DFT results

Crystal & System & Functional & Remark & Result \\
\hline
parallel bilayer of WS2 on MoS2 with its upper layer shifted 5/12 of the cell's long diagonal from AbA AbA stacking & sites lettered from the bottom, anions in capitals, strained to a common lattice, AbA BcB is at 1/3 & r2SCAN+rVV10 & not checked against measurements & ΔE relative to AbA BcB stacking 7.90 meV per unit cell; interlayer spacing d (between the facing atomic planes) 3.184 Å; electrostatic potential jump from the vacuum below to the vacuum above -5.0 mV \\
midpoint geometry between the AbA-BcB and AbA-CaC stacking orders of R-type bilayer WS2 & stacking listed bottom to top, anions in uppercase & HSE06-D3(BJ) on r2SCAN+rVV10 geometries & not checked against measurements; sensitive to the layer spacing, which this method didn't relax & ΔE relative to AbA BcB stacking 25.41 meV per unit cell \\
MoSSe monolayer stacked on a MoSe2 monolayer in the AbA CaC configuration with its Se-Mo-S planes running upward & stacking sequence read from the bottom up, capital letters denote anions, lattice-matched by strain & rev-vdW-DF2 & not checked against measurements; sensitive to the choice of valence shells & ΔE relative to AbA BcB stacking -0.94 meV per unit cell; interlayer spacing d (between the facing atomic planes) 3.182 Å \\
bilayer of H-MoSTe (Te-Mo-S from the bottom) on WSe2 in AbA AbA stacking & stacking sequence read from the bottom up, capital letters denote anions, lattice-matched by strain & r2SCAN+rVV10 & not checked against measurements & ΔE relative to AbA BcB stacking 62.63 meV per unit cell; interlayer spacing d (between the facing atomic planes) 4.055 Å; electrostatic potential jump from the vacuum below to the vacuum above -1471.7 mV \\
bilayer of WSSe (Se-W-S from the bottom) on MoSSe (S-Mo-Se from the bottom) in AbA AbA stacking & stacking sequence read from the bottom up, capital letters denote anions, lattice-matched by strain & HSE06-D3(BJ) on r2SCAN+rVV10 geometries & not checked against measurements; sensitive to the layer spacing, which this method didn't relax & ΔE relative to AbA BcB stacking 123.27 meV per unit cell \\
midpoint geometry between the AbA-BcB and AbA-CaC stacking orders of R-type bilayer WSe2 & strain: +4% biaxial, stacking order: bottom → top, anions: uppercase & rev-vdW-DF2 & not checked against measurements; sensitive to the choice of valence shells & ΔE relative to AbA BcB stacking 19.42 meV per unit cell; interlayer spacing d (between the facing atomic planes) 3.242 Å \\
parallel bilayer of H-MoTe2 with its upper layer shifted 1/6 of the cell's long diagonal from AbA AbA stacking & sites lettered from the bottom, anions in capitals, AbA BcB is at 1/3 & r2SCAN+rVV10 & not checked against measurements & ΔE relative to AbA BcB stacking 52.80 meV per unit cell; interlayer spacing d (between the facing atomic planes) 3.982 Å; electrostatic potential jump from the vacuum below to the vacuum above -8.5 mV \\
parallel bilayer of H-WTe2 on H-MoTe2 in AbA CaC stacking & stacking sequence read from the bottom up, capital letters denote anions, lattice-matched by strain & DFT-LDA & not checked against measurements & ΔE relative to AbA BcB stacking -3.48 meV per unit cell; interlayer spacing d (between the facing atomic planes) 3.335 Å; electrostatic potential jump from the vacuum below to the vacuum above 114.6 mV; rigid-layer shear mode frequency 17.3 cm-1; rigid-layer breathing mode frequency 24.1 cm-1 \\
parallel-stacked bilayer MoSe2 in AbA AbA registry & strain: -4% biaxial, stacking order: bottom → top, anions: uppercase & rev-vdW-DF2 & not checked against measurements; sensitive to the choice of valence shells & ΔE relative to AbA BcB stacking 64.24 meV per unit cell; interlayer spacing d (between the facing atomic planes) 3.788 Å \\
bilayer of WSSe (S-W-Se from the bottom) on WSe2 in AbA AbA stacking & stacking sequence read from the bottom up, capital letters denote anions, lattice-matched by strain & DFT-LDA & not checked against measurements & ΔE relative to AbA BcB stacking 74.64 meV per unit cell; interlayer spacing d (between the facing atomic planes) 3.728 Å; electrostatic potential jump from the vacuum below to the vacuum above 636.6 mV \\
bilayer of H-MoSTe (S-Mo-Te from the bottom) on MoSe2 with its upper layer shifted 5/12 of the cell's long diagonal from AbA AbA stacking & sites lettered from the bottom, anions in capitals, strained to a common lattice, AbA BcB is at 1/3 & r2SCAN+rVV10 & not checked against measurements & ΔE relative to AbA BcB stacking 10.88 meV per unit cell; interlayer spacing d (between the facing atomic planes) 3.166 Å; electrostatic potential jump from the vacuum below to the vacuum above 1395.8 mV \\
a bilayer of H-WSTe (S-W-Te from the bottom) on WSe2 in AbA CaC stacking & sites lettered from the bottom, anions in capitals, strained to a common lattice & r2SCAN+rVV10 & not checked against measurements & ΔE relative to AbA BcB stacking 6.03 meV per unit cell; interlayer spacing d (between the facing atomic planes) 3.175 Å; electrostatic potential jump from the vacuum below to the vacuum above 1470.0 mV; rigid-layer shear mode frequency 13.6 cm-1; rigid-layer breathing mode frequency 25.2 cm-1; electron transfer between the layers (positive when the upper layer gains electrons) 0.22 ×10¹² cm⁻² \\
bilayer of MoSSe (S-Mo-Se from the bottom) on MoSSe (Se-Mo-S from the bottom) midway between AbA BcB and AbA CaC stacking & stacking listed bottom to top, anions in uppercase & DFT-LDA & not checked against measurements & ΔE relative to AbA BcB stacking 21.28 meV per unit cell; interlayer spacing d (between the facing atomic planes) 2.988 Å \\
a parallel bilayer of MoS2 in AbA AbA stacking & at +1% biaxial strain, sites lettered from the bottom, anions in capitals & HSE06-D3(BJ) on r2SCAN+rVV10 geometries & not checked against measurements; sensitive to the layer spacing, which this method didn't relax & ΔE relative to AbA BcB stacking 118.71 meV per unit cell \\
bilayer of WSSe (Se-W-S from the bottom) on WSSe (S-W-Se from the bottom) in AbA AbA stacking & stacking listed bottom to top, anions in uppercase & HSE06-D3(BJ) on r2SCAN+rVV10 geometries & not checked against measurements; sensitive to the layer spacing, which this method didn't relax & ΔE relative to AbA BcB stacking 126.21 meV per unit cell \\
bilayer of WSSe (Se-W-S from the bottom) on MoSe2 midway between AbA BcB and AbA CaC stacking & stacking sequence read from the bottom up, capital letters denote anions, lattice-matched by strain & RPA@PBEsol on r2SCAN+rVV10 geometries & not checked against measurements; sensitive to the layer spacing, which this method didn't relax & ΔE relative to AbA BcB stacking 13.87 meV per unit cell \\